compound & functional & remark & result \\
\hline
InAlAs$_{2}$(001)/Pd interface & r2SCAN with HSE06 band edges & this method failed a lab check: a barrier's change between two contacts on one III–V crystal; this method failed a lab check: a barrier's change between two nitrides or other such compounds on Si or Ge & electron barrier 0.598 eV; hole barrier 0.762 eV \\
Nb$_{3}$B$_{4}$(001)/Al(100) interface & r2SCAN+rVV10 & - & work of separation 3.43 J/m²; shortest distance across 2.65 Å; contact potential -0.0603 eV \\
Pnma GeS(100) on Pnma Mg2SiO4(100) & r2SCAN+rVV10 with HSE06 band edges & - & valence offset (film less substrate) 1.80 eV; conduction offset (film less substrate) -3.30 eV \\
GaS(0001)/AuI(001) interface & r2SCAN+rVV10 & - & work of separation 0.201 J/m²; shortest distance across 3.69 Å; interface dipole 0.0551 eV \\